Simulation summary

Calculations on a missing Y atom in YSi in Cmcm, #63 with PBEsol + transition-state theory with r2SCAN vibrations (remark: the same calculation in r2SCAN missed its lab check on diffusion in compounds; a lower path may exist) yield a log₁₀ of the defect's own diffusivity parallel to b (cm²/s, not multiplied by defect concentration) at 300 °C of -23.9.

With RPBE + transition-state theory with r2SCAN vibrations, we obtain for Al on Cu's site paired with one Cu vacancy in CuAl2 in I4/mcm (remark: the same calculation in r2SCAN missed its lab check on diffusion in compounds) a log10 of the basal-plane defect diffusion coefficient in cm²/s at 300 °C of -13.1.

With RPBE + transition-state theory with r2SCAN vibrations, we obtain for Al_Ni-V_Ni pair in Al3Ni2 in P-3m1, #164 (remark: the same calculation in r2SCAN missed its lab check on diffusion in compounds; a lower path may exist) a log10(D_defect,c / cm² s⁻¹) at 300 °C of -22.4.

With PBEsol + transition-state theory with r2SCAN vibrations, we obtain for the Si adatom on Si/Zr-terminated CrB-type ZrSi(111) (ideal cut, lowest-energy termination) (remark: the same calculation in r2SCAN missed its lab check on pure metals' adatoms; the path runs obliquely to this direction) a log10 of the defect diffusivity along [1-10] in cm²/s at 300 °C of -10.2, a common logarithm of the surface mass-transport product δD (cm³/s) for diffusion along [1-10] in stoichiometric material at 100 °C of -26.6, a common logarithm of the surface mass-transport product δD (cm³/s) for diffusion along [1-10] in stoichiometric material at 300 °C of -21.1 and a common logarithm of the surface mass-transport product δD (cm³/s) for diffusion along [1-10] in stoichiometric material at 400 °C of -19.6.

With RPBE + transition-state theory with r2SCAN vibrations, we obtain for the Al adatom on Al/Au-terminated fluorite AuAl2(110) (ideal cut) (remark: the same calculation in r2SCAN missed its lab check on pure metals' adatoms; this ideal face wouldn't be stable in equilibrium) a log10 of the defect diffusion coefficient in cm²/s at 300 °C perpendicular to [-110] of -10.9.

With RPBE + transition-state theory with r2SCAN vibrations, we obtain for the Ca atom adsorbed on the mixed Ca–Si termination of CrB-type CaSi(001) (ideal cut) (remark: the same calculation in r2SCAN missed its lab check on pure metals' adatoms; this ideal face wouldn't be stable in equilibrium) a log10 of the defect diffusion coefficient in cm²/s at 300 °C perpendicular to [100] of -8.9, a log10 of the surface diffusion coefficient for mass transport times layer thickness, δD_s in cm³/s, at 100 °C across [100] for the stoichiometric crystal of -28.0, a log10 of the surface diffusion coefficient for mass transport times layer thickness, δD_s in cm³/s, at 300 °C across [100] for the stoichiometric crystal of -21.7 and a log10 of the surface diffusion coefficient for mass transport times layer thickness, δD_s in cm³/s, at 400 °C across [100] for the stoichiometric crystal of -20.0.

With PBEsol + transition-state theory with r2SCAN vibrations, we obtain for Al vacancy in Al3V in I4/mmm (D022 structure) (remark: the same calculation in r2SCAN missed its lab check on diffusion in compounds) a log10(D_defect,c / cm² s⁻¹) at 300 °C of -10.9.

Calculations on the Si-site vacancy at the Pd-terminated surface of the Fe2P-type Pd2Si(10-11) slab (ideal cut, lowest-energy termination) with PBEsol + transition-state theory with r2SCAN vibrations (remark: the same calculation in r2SCAN missed its lab check on pure metals' adatoms; the vibrations may not be converged with the k-points; a lower path may exist; a lower form of the defect may exist; the crystal distorts easily, so it may depend on the cell; may be far off, as the crystal is nearly unstable) yield a log10 of the defect diffusivity along [010] in cm²/s at 300 °C of -13.8, a common logarithm of the surface mass-transport product δD (cm³/s) for diffusion along [010] in stoichiometric material at 100 °C of -34.5, a common logarithm of the surface mass-transport product δD (cm³/s) for diffusion along [010] in stoichiometric material at 300 °C of -25.4 and a common logarithm of the surface mass-transport product δD (cm³/s) for diffusion along [010] in stoichiometric material at 400 °C of -22.8.

With PBEsol + transition-state theory with r2SCAN vibrations, we obtain for the Cu vacancy on Al-terminated D513 Cu2Al3(0001) (top atoms shifted to the lowest form found in the cut's own cell) (remark: the same calculation in r2SCAN missed its lab check on pure metals' adatoms; its lowest form is Al vacancy plus Al on Cu's site; a lower path may exist; this form of the face wouldn't be stable in equilibrium; an unusually large prefactor, for which the harmonic approximation is untested) a common logarithm of the diffusion coefficient of the individual defect in cm²/s at 300 °C of -12.9, a log10(δD_s / cm³ s⁻¹) at 100 °C, stoichiometric crystal of -36.9, a log10(δD_s / cm³ s⁻¹) at 300 °C, stoichiometric crystal of -26.6 and a log10(δD_s / cm³ s⁻¹) at 400 °C, stoichiometric crystal of -23.7.

With r2SCAN + transition-state theory with r2SCAN vibrations, we obtain for Hf on Al's site paired with one Al vacancy in HfAl in Cmcm (remark: this method missed its lab check on diffusion in compounds; uses lower magnetic states in which it wasn't relaxed) a base-10 logarithm of the a-axis defect diffusivity in cm²/s at 300 °C of -14.8.

With r2SCAN + transition-state theory with r2SCAN vibrations, we obtain for paired Al and Zr vacancies in ZrAl3 in I4/mmm, #139 (D023 structure) (remark: this method missed its lab check on diffusion in compounds; a lower path may exist) a log10 of the basal-plane defect diffusion coefficient in cm²/s at 300 °C of -20.7.

With RPBE + transition-state theory with r2SCAN vibrations, we obtain for the Al atom adsorbed on the Al-terminated (101) surface of Al4Ca (space group I4/mmm) (ideal cut, lowest-energy termination) (remark: the same calculation in r2SCAN missed its lab check on pure metals' adatoms; this ideal face wouldn't be stable in equilibrium) a log10 of the defect diffusion coefficient in cm²/s at 300 °C perpendicular to [010] of -8.4.